[r2SCAN+rVV10] Cs2TaSeCl5 [I4mm]: electron eff. mass (ab plane) = 1.6 m_0, conduction-band effective mass along c = 17 m_0
[r²SCAN] BaSrMgTaO6 [F-43m]: partial DOS of Ba 5d states at E_F per eV and Ba atom = 0.028, partial DOS of Sr 4d states at E_F per eV and Sr atom = 0.044, partial DOS of Ta 5d states at E_F per eV and Ta atom = 0.013, partial DOS of O 2p states at E_F per eV and O atom = 0.65
[r²SCAN] Cu15Pd2Sr2 [#166]: absorption cross section per unit volume of a small sphere in water from 400 to 700 nm = 21 μm²/μm³, absorption cross section per unit volume of a small sphere in water from 700 to 1350 nm = 4.5 μm²/μm³
[r²SCAN] Zn6Hf2Y [#191]: volume per atom = 17.4 Å³ per atom
[r²SCAN] CeCs2Te3O12 [#166]: tellurium electric field gradient (V_zz) = -19.0 ×10²¹ V/m², tellurium electric field gradient (EFG) asymmetry parameter = 0.32
[r2SCAN shifted to the HSE06 gap] NaB13C2 [#74]: static refractive index n(0) = 2.57, ε_∞ = 6.58, n(589 nm) = 2.66, birefringence in the long-wavelength limit = 0.156, birefringence Δn at 589 nm = 0.180, constringence = 23
[r²SCAN] InNa4SbO6 [#5]: Sb–O nearest-neighbor distance = 2.01 Å, In–O nearest-neighbor distance = 2.19 Å, Na–O nearest-neighbor distance = 2.30 Å
[r2SCAN+rVV10] GaCs5Br6 [#12]: number of electrons in occupied 5p states per Cs atom = 6.0, centroid of the occupied Cs 5p PDOS (E_VBM = 0) = -7.10 eV, number of electrons in occupied 4s states per Ga atom = 2.0, centroid of the occupied Ga 4s PDOS (E_VBM = 0) = -2.71 eV, number of electrons in occupied 4p states per Ga atom = 0.8, number of electrons in occupied 4p states per Br atom = 5.7
[r2SCAN+U] MnCrO4 [P2/c]: number of electrons in occupied 3d states per Mn atom = 4.7, centre of gravity of the occupied Mn 3d states with respect to the Fermi energy = -4.87 eV, number of electrons in occupied 3d states per Cr atom = 3.9, centre of gravity of the occupied Cr 3d states with respect to the Fermi energy = -3.55 eV, number of electrons in occupied 2p states per O atom = 4.9, centre of gravity of the occupied O 2p states with respect to the Fermi energy = -3.85 eV
[r²SCAN] Ti2HfN3 [#71]: stiffness matrix element C44 = 149 GPa, stiffness matrix element C55 = 218 GPa, stiffness matrix element C66 = 156 GPa
[r2SCAN+rVV10] C11H14N2O2 [#15]: size of the N NMR quadrupolar coupling C_Q = 3.80 MHz, highest NQR transition frequency for N = 2.89 MHz
[r²SCAN] Sn2Mg5Ba [#71], 119Sn Mössbauer resonance: Sn Mössbauer shift δ (w.r.t. CaSnO3 or SnO2) = 1.88 mm/s, quadrupole splitting ΔE_Q of Sn = 0.24 mm/s, tin electric field gradient (V_zz) = -2.86 ×10²¹ V/m², tin electric field gradient (EFG) asymmetry parameter = 0.09
[r²SCAN] TaTi3C2N2 [#166]: number of electrons in occupied 3d states per Ti atom = 2.5, centre of gravity of the occupied Ti 3d states with respect to the Fermi energy = -3.95 eV, number of electrons in occupied 5d states per Ta atom = 3.3, centre of gravity of the occupied Ta 5d states with respect to the Fermi energy = -4.49 eV, number of electrons in occupied 2p states per C atom = 3.4, centre of gravity of the occupied C 2p states with respect to the Fermi energy = -4.38 eV
[r²SCAN] Mn3YB2 [#191]: number of electrons in occupied 4d states per Y atom = 2.2, centre of gravity of the occupied Y 4d states with respect to the Fermi energy = -2.43 eV, number of electrons in occupied 3d states per Mn atom = 5.7, centre of gravity of the occupied Mn 3d states with respect to the Fermi energy = -2.32 eV, number of electrons in occupied 2p states per B atom = 2.7, centre of gravity of the occupied B 2p states with respect to the Fermi energy = -3.19 eV
[r²SCAN] Al3ZnZr3Ge2 [#189]: zirconium electric field gradient (V_zz) = -0.98 ×10²¹ V/m², zirconium electric field gradient (EFG) asymmetry parameter = 0.30, size of the Zr NMR quadrupolar coupling C_Q = 4.16 MHz, highest NQR transition frequency for Zr = 1.23 MHz, zinc electric field gradient (V_zz) = 0.20 ×10²¹ V/m², zinc electric field gradient (EFG) asymmetry parameter = 0.00
[r2SCAN+U] V14Fe5O32 [#1]: average QTAIM atomic volume of Fe = 9.3 Å3, average QTAIM atomic volume of V = 7.4 Å3, average QTAIM atomic volume of O = 12.5 Å3
[r2SCAN+U] Sr3Cr2O8 [C2]: stiffness matrix element C46 = -5.2 GPa
[r²SCAN] Pt3PdSr2As4 [#115]: bandwidth of hyperbolic dispersion = 0.00 eV, interband ε_2 averaged over 800–2500 nm = 31
[r²SCAN] SnZnF6 [#163]: splitting of the top two valence bands = 0.00 eV
[r²SCAN] ScFeC2 [P4/nmm]: ρλ along the worst axis = 62.6 ×10⁻¹⁶ Ω m²
[r2SCAN with spin–orbit coupling] SnFrS3 [#2]: SOC-corrected r2SCAN band gap = 2.06 eV
[r²SCAN] Ru2PuSi2 [#139]: number of electrons in occupied 3p states per Si atom = 2.6, centre of gravity of the occupied Si 3p states with respect to the Fermi energy = -3.53 eV
[r2SCAN+rVV10] C13H11N [#4]: E above hull = 137 meV/atom, atomization energy per atom = 5.25 eV per atom, D_calc = 1.39 g/cc
[r2SCAN+rVV10] C16H9NO6 [#7]: a-axis hole effective mass = 2.0 m_0, effective hole mass along the ab-plane normal = 7.1 m_0, hole effective mass along b = 10 m_0